[r2SCAN+rVV10] an α-In2Se3-type monolayer of AlInS2Se (S-Al-Se-In-S from the bottom), the polar form is the one with its fourfold metal below, in a form with sixfold metals and the middle anion off-centre, on the polar form's lattice (remark: not checked against measurements): energy relative to the polar form = 92.97 meV per 5-atom cell
[vdW-DF2] SiH2(NHtBu)2 adsorbed on bare Ti(0001), molecularly adsorbed at 0.64 per nm² (remark: the same calculation in r2SCAN+rVV10 missed its lab check; at best metastable, as a reacted form is lower in r2SCAN+rVV10): adsorption energy (negative if bound) = -1.89 eV
[HSE06] 4H-SiC with a nitrided SiO2 dielectric on its polar faces, Si atom (bonded to 4 C at 1.87 to 1.96 Å; 2.5 Å from the defect's centre; 0.7 Å into the 4H-SiC from the interface at the Si face (0001) of 4H-SiC) at interstitial H (charge +1; 1.1 Å into the amorphous SiO2 from the interface at the Si face (0001) of 4H-SiC) in a stack (remark: one small model of the interface): intrinsic-atomic-orbital (IAO) charge of Si (ground state) = 1.05 e
[PBEsol] Ca-Ti co-doped h-BN-like AlN (8.33% Ca, 8.33% Ti of cation sites), constrained to be planar, in-plane lattice fixed to that of wurtzite (0001) at -3% biaxial strain, one Al40Ca4Ti4N48 special quasirandom structure (remark: the same calculation in HSE06 missed its lab check): calculated band gap (counting any defect levels) = 1.21 eV